When hcp lead (P6_3/mmc, No. 194) is calculated with DFT (LDA), the density of states within about 0.2 eV of the Fermi energy is 0.528 states/eV per atom.